Calculated properties

With r2SCAN-D4/SMD//B3LYP-D4, we obtain for W–O bond cleavage in WO₂(OH)-OWO₂OH (a cluster model of WO₃) by HF₂⁻ in aqueous solution (1 M etchant, 3 more waters treated explicitly, bond from the metal to the incoming group forms first) (remark: this method missed its lab check; the change with temperature is unreliable; the metal has fewer neighbors than in many solids, so may react far more easily than its film; the metal may hold too few waters; ωB97M-V's barriers on metals are below measured ones; forms with a further bridge, which can be much lower, were left out) a log10 of the Eyring rate per bond in s⁻¹ (80 °C, 1 mol/L of etchant) of 5.1.

With PBEsol ΔSCF on r2SCAN+rVV10 geometries, we obtain for a surface Ir atom (bonded to 9 Ir, and to 2 C of the adsorbate; 0.3 Å above the adsorbate-free surface's top heavy atom; one of 2 alike) beside the adsorbed product of the step C5H5* → C5H4* + H* (earlier: Cp is adsorbed alone) on bare Ir(111) (coverage 0.98 per nm²) (remark: its lab check passed, but had no case like this; the product may have lower forms) a core-level Ir 4f7/2 binding energy (from the Fermi level, calibrated to one measured line) of 60.45 eV and a core-level Ir 4f7/2 binding-energy shift (relative to the substrate's own line) of -0.36 eV.